DFT results

UCd2O5 (C2/c), +3% biaxial strain in the (001) plane, other dimensions held | DFT (PBEsol) | static dielectric constant 17